DFT results

compound	symmetry	system	functional	remark	result
Na4BaAs2	R-3m, No. 166	-	DD-RSH-CAM	-	computed E_g 1.11 eV
Ta2Pd	P4/nmm, No. 129	-	HSE06	doubtful: it includes the strain energy of another functional's geometry	ΔH_f -0.35 eV per atom
LaSc2LuO6	P3m1	on the lattice of LaY2LuO6	HSE06+BSE	-	refractive index at 589 nm including excitonic effects 2.140
Ta8NiSi3	P422	-	PBEsol+DMFT	-	largest paramagnetic-state d-shell local moment at long times 0.058 μ_B; maximum short-time (τ = 0) d-shell moment 1.088 μ_B; m*/m_band 1.020
Ba6TiO8	Fm-3m	-	MVS	-	CBM effective mass 0.70 m0
2H-tantalum disulphide	P6_3/mmc, No. 194	-	r²SCAN+D3(BJ)-ATM	-	electronic DOS in a window of about ±0.2 eV centered on the Fermi energy 0.763 states/eV per atom
NaMg2AlS4	I-42m, No. 121	biaxial ε_∥ = +2.4%, (100) plane	r²SCAN+D3(BJ)	-	min. optical phonon freq. at Γ (imag. as negative) 114.5 cm^-1; mean high-frequency relative permittivity 3.739; polarization-averaged long-wavelength refractive index 1.933
TaTiSi	I4/mmm, No. 139	-	LDA	-	electronic DOS in a window of about ±0.2 eV centered on the Fermi energy 0.623 states/eV per atom
NbMo7	I4/mmm, No. 139	-	MS2	-	computed E_g 0.00 eV
AgIr7	P4/mmm	-1% biaxial strain in the (110) plane	r2SCAN	-	lattice constant a 2.722 Å; cell length c 15.55 Å; D_calc 20.95 g/cm³; mean nearest-neighbour distance 2.671 Å; min. Ir–1NN distance 2.638 Å; longest center-to-vertex distance in the Ir coordination polyhedron 2.877 Å
GaBr2I	C2/m, No. 12	-	HSE06+D3	-	lattice constant a 12.91 Å; unit-cell edge length b 8.074 Å; cell length c 7.720 Å; D_calc 3.606 g/cm³; mean nearest-neighbour distance 2.373 Å; conventional-cell β 125.3 degrees
LaPt2Ag3	P6/mmm, No. 191	-	r²SCAN+rVV10	-	ΔH_f -0.46 eV per atom